[DFT-r2SCAN] YLi (P63/mmc): ΔHf = 0.17 eV/atom
[DFT-r2SCAN] W2Hf (P63/mmc), spin-paired calculation: ΔHf = -0.14 eV/atom
[DFT-r2SCAN] CrBa2N3 (P-1): ΔHf = -1.04 eV/atom
[r2SCAN+rVV10] PtSi2P4 (C2/m), spin-paired calculation: ΔHf = -0.39 eV/atom
[DFT-r2SCAN] MoCrN2 (Pmn21): ΔHf = -0.66 eV/atom
[DFT-r2SCAN] Bi4TeS5 (P21/m): ΔHf = -0.40 eV/atom
[r2SCAN+rVV10] AlPtBiSe4 (P21/m): ΔHf = -0.56 eV/atom
[DFT-r2SCAN] ThCr2Si2-type BaRh2As2 (I4/mmm): ΔHf = -0.94 eV/atom
[r2SCAN+rVV10] Sn2WO4 (R-3), no spin: ΔHf = -1.58 eV/atom
[DFT-r2SCAN] Ba2CuSe3 (Pnma): ΔHf = -1.62 eV/atom
[DFT-r2SCAN] Al4PtGe5 (P-1): ΔHf = -0.30 eV/atom
[r2SCAN+rVV10] CaPb2SnTe4 (P4/mmm): ΔHf = -0.79 eV/atom